First-principles data

compound	symmetry	system	functional	n(589 nm)	refractive-index anisotropy at 589 nm
CaCdB2O5	Pc	gap: HSE06, wavelength: 589, thickness: 500	r²SCAN with independent particles and HSE06's gap, at 589 nm	1.74	0.073
SbSeI	Pnma	gap: HSE06, wavelength: 589, thickness: 500	r²SCAN with independent particles and HSE06's gap, at 589 nm	4.24	0.886
Tl2Ba2Se3	R-3m	gap: HSE06, wavelength: 589, thickness: 500	r²SCAN+rVV10 with independent particles and HSE06's gap, at 589 nm	2.84	0.077
BaPb(CO3)2	Pm	gap: HSE06, wavelength: 589, thickness: 500	r²SCAN+rVV10 with independent particles and HSE06's gap, at 589 nm	1.87	0.212
Cu3PS4	Pmn21	gap: HSE06, wavelength: 589, thickness: 500	r²SCAN with independent particles and HSE06's gap, at 589 nm	3.06	0.038
Ba2LaInSe5	Cmc21	gap: HSE06, wavelength: 589, thickness: 500	r²SCAN+rVV10 with independent particles and HSE06's gap, at 589 nm	2.76	0.159
calcite-type AlBO3	-	gap: HSE06, wavelength: 589, thickness: 500	r²SCAN with independent particles and HSE06's gap, at 589 nm	1.72	0.069
Ag2MoO4	Fd-3m	gap: HSE06, wavelength: 589, thickness: 500	r²SCAN+rVV10 with independent particles and HSE06's gap, at 589 nm	2.30	0.000
Cs5Bi3B2S10	P2/m	gap: HSE06, wavelength: 589, thickness: 500	r²SCAN+rVV10 with independent particles and HSE06's gap, at 589 nm	2.71	0.422
Y7Te8I5	Cm	gap: HSE06, wavelength: 589, thickness: 500	r²SCAN+D4 with independent particles and HSE06's gap, at 589 nm	2.85	0.259
CdPt(BO3)2	R-3	gap: HSE06, wavelength: 589, thickness: 500	r²SCAN+rVV10 with independent particles and HSE06's gap, at 589 nm	2.16	0.225
LaAl(BO3)2	R-3	gap: HSE06, wavelength: 589, thickness: 500	r²SCAN with independent particles and HSE06's gap, at 589 nm	1.75	0.054